DFT results

## a-InGaZnO (In:Ga:Zn = 2:1:3), In atom (bonded to 5 O; to 4 O without the defect; 2.11 Å from the defect) at an O vacancy (charge +2; the missing O was bonded to 3 In and 1 Zn; nearest metals In at 2.1 Å, In at 2.4 Å, In at 2.7 Å, Zn at 2.8 Å and Zn at 3.4 Å)
r2SCAN meta-GGA results
remark: not checked against measurements; a learned potential made the glass; includes a lasting rearrangement of the glass; without the cell's charged background, about 0.2 eV higher per unit of positive charge; with the core hole its sign may differ
initial-state In 1s binding-energy shift (relative to its element's mean in the defect-free film): 0.83 eV
initial-state In 1s binding-energy shift (relative to the same atom without the defect): 0.09 eV

## In-Ga-O in the amorphous phase (In:Ga at. ratio 1:1), In atom (bonded to 5 O; 3.27 Å from the defect) at an O vacancy holding two H (charge 0; as two H on metals; the missing O was bonded to 2 In and 2 Ga; nearest metals Ga at 2.2 Å, Ga at 2.2 Å, In at 2.3 Å, In at 2.8 Å and In at 3.4 Å)
r2SCAN meta-GGA results
remark: not checked against measurements; a learned potential made the glass; with the core hole its sign may differ
initial-state In 1s binding-energy shift (relative to its element's mean in the defect-free film): 0.20 eV
initial-state In 1s binding-energy shift (relative to the same atom without the defect): 0.04 eV

## In-Ga-O in the amorphous phase (In:Ga at. ratio 3:1), In atom (bonded to 6 O; 3.59 Å from the defect) at an O vacancy (charge +2; the missing O was bonded to 2 In and 2 Ga; nearest metals Ga at 2.0 Å, Ga at 2.1 Å, In at 2.6 Å, In at 2.7 Å and In at 3.6 Å)
r2SCAN meta-GGA results
remark: not checked against measurements; a learned potential made the glass; without the cell's charged background, about 0.2 eV higher per unit of positive charge; with the core hole its sign may differ
initial-state In 1s binding-energy shift (relative to its element's mean in the defect-free film): -0.54 eV
initial-state In 1s binding-energy shift (relative to the same atom without the defect): 0.16 eV

## In-Zn-O in the amorphous phase (In:Zn at. ratio 5:1), In atom (neighbours O at 2.10, 2.11, 2.16, 2.25 and 2.31 Å; H at 2.02 Å; nearest metal In at 3.23 Å; 2.02 Å from the defect) at an O vacancy holding one H (charge +1; as H on metal; the missing O was bonded to 4 In; nearest metals In at 2.1 Å, In at 2.2 Å, In at 2.2 Å, In at 2.4 Å and In at 3.8 Å)
r2SCAN meta-GGA results
remark: not checked against measurements; a learned potential made the glass; includes a lasting rearrangement of the glass; without the cell's charged background, about 0.2 eV higher per unit of positive charge; with the core hole its sign may differ
initial-state In 1s binding-energy shift (relative to its element's mean in the defect-free film): 0.13 eV
initial-state In 1s binding-energy shift (relative to the same atom without the defect): 0.25 eV

## In-Zn-O in the amorphous phase (In:Zn at. ratio 2:1), In atom (bonded to 5 O; 2.53 Å from the defect) at an O vacancy with one H 3.8 Å away (charge -1; as H on metal; the missing O was bonded to 3 In and 1 Zn; the metals nearest to the vacant site are Zn at 1.8 Å, In at 1.8 Å, In at 2.2 Å, Zn at 2.9 Å and In at 3.2 Å)
r2SCAN meta-GGA results
remark: not checked against measurements; a learned potential made the glass; it may ionize in a larger cell; metals trap two of the electrons, and in HSE06 such forms are almost never as stable as charge +1; without the cell's charged background, about 0.2 eV higher per unit of positive charge; with the core hole its sign may differ
initial-state In 1s binding-energy shift (relative to its element's mean in the defect-free film): -0.38 eV
initial-state In 1s binding-energy shift (relative to the same atom without the defect): -0.28 eV

## amorphous In-Ga-Zn oxide (In:Ga:Zn = 3:1:1), In atom (bonded to 6 O; 3.41 Å from the defect) at interstitial H (charge -1; as a hydroxyl; nearest metals Zn at 2.4 Å, In at 2.6 Å, Ga at 2.6 Å, In at 2.7 Å and In at 2.9 Å)
r2SCAN meta-GGA results
remark: not checked against measurements; a learned potential made the glass; metals trap two of the electrons, and in HSE06 such forms are almost never as stable as charge +1; includes a lasting rearrangement of the glass; without the cell's charged background, about 0.2 eV higher per unit of positive charge; with the core hole its sign may differ
initial-state In 1s binding-energy shift (relative to its element's mean in the defect-free film): -0.18 eV
initial-state In 1s binding-energy shift (relative to the same atom without the defect): 0.42 eV

## a-InGaZnO (In:Ga:Zn = 5:1:6), In atom (bonded to 4 O and 1 H; to 5 O without the defect; 1.87 Å from the defect) at interstitial H (charge -1; as H on metal; nearest metals Zn at 1.7 Å, In at 1.9 Å, Zn at 2.2 Å, Zn at 3.3 Å and In at 3.5 Å)
r2SCAN meta-GGA results
remark: not checked against measurements; a learned potential made the glass; usually not the lowest form at this charge; without the cell's charged background, about 0.2 eV higher per unit of positive charge; with the core hole its sign may differ
initial-state In 1s binding-energy shift (relative to its element's mean in the defect-free film): 0.02 eV
initial-state In 1s binding-energy shift (relative to the same atom without the defect): -0.53 eV

## a-InGaZnO (In:Ga:Zn = 2:3:1), In atom (with a share of the trapped electrons; neighbours O at 2.16, 2.19 and 2.28 Å; nearest metal In at 2.95 Å; 2.47 Å from the defect) at interstitial H (charge -1; as a hydroxyl; nearest metals Zn at 2.4 Å, In at 2.5 Å, In at 2.5 Å, Ga at 2.7 Å and Ga at 2.7 Å)
r2SCAN meta-GGA results
remark: not checked against measurements; a learned potential made the glass; metals trap two of the electrons, and in HSE06 such forms are almost never as stable as charge +1; without the cell's charged background, about 0.2 eV higher per unit of positive charge; with the core hole its sign may differ
initial-state In 1s binding-energy shift (relative to its element's mean in the defect-free film): 0.27 eV
initial-state In 1s binding-energy shift (relative to the same atom without the defect): -0.40 eV